| formula | space group | system | functional | remark | result |
|---|---|---|---|---|---|
| Sc<sub>4</sub>O | No. 221 | neutral scandium-site vacancy (12-fold site), 35-atom cell, O-rich growth conditions | r2SCAN | - | formation energy -0.27 eV |
| In3Al2As5 | C2/m | neutral In vacancy (site 2 of 2), 30-atom cell, from the pure elements | LDA | doubtful: it includes the strain energy of another functional's geometry | formation energy 1.62 eV |
| Mg<sub>3</sub>Au | No. 157 | silver on the gold site, 1 in every 18 substituted | PET-OMat-S (machine-learned potential) | - | substitution energy 1.12 eV |
| AgCo<sub>2</sub>NiF<sub>8</sub> | - | thin (010)-oriented layer, ~10 Å thick, indexed on the ordered crystal's axes, outermost F replaced by Cl | HSE06 | - | calculated band gap 0.00 eV |
| WInO<sub>4</sub> | No. 12 | - | r2SCAN | - | formation energy -2.07 eV per atom |
| CaPdIn | No. 157 | gold on the palladium site (next to 3 Ca and 6 In), 1 in every 9 substituted | PET-MAD-S 1.6 (machine-learned potential) | - | substitution energy 0.20 eV |
| Sr2TeBr2 | R-3m | - | BLYP+D3 | - | calculated widest gap near the Fermi level 3.289 eV; calculated gap between filled and empty levels 3.289 eV |
| Ag<sub>3</sub>Cu<sub>4</sub> | No. 107 | - | r2SCAN | - | lattice constant a 2.817 Å; lattice constant c 24.71 Å |
| Ti<sub>2</sub>W<sub>2</sub>CrMoCo<sub>10</sub> | No. 44 | - | SevenNet-l3i5 (machine-learned potential) | - | volume 12.0 Å³ per atom |
| SiGe<sub>3</sub>S<sub>4</sub> | No. 5 | - | HSE06+D3 | - | calculated band gap 0.95 eV |
| SrZnGa<sub>2</sub> (001) | No. 63 | 10.1 Å thick film | HSE06 | - | work function 4.01 eV |
| NaSe (sodium diselenide) | No. 194 | (11-20)-oriented surface, 4.7 Å thick film | HSE06 | - | calculated band gap 2.13 eV |
| NbCoAl (100) | No. 62 | 6.0 Å thick film | r2SCAN+rVV10 | - | surface energy 2.80 J/m² |
| HgIn<sub>2</sub>Se<sub>2</sub>Te<sub>2</sub> | No. 5 | gallium on the indium site (site 1 of 2), 1 in every 10 substituted | HSE06 | - | calculated widest gap near the Fermi level 1.281 eV; calculated gap between filled and empty levels 1.281 eV |
| Pt4ZnAu3 | Fmm2 | - | SG4 | - | formation energy -0.08 eV per atom |
| CaMg<sub>4</sub>Pd<sub>2</sub> | No. 136 | cadmium on the magnesium site, 1 in every 16 substituted | PET-OMAD-S (machine-learned potential) | - | substitution energy -0.12 eV |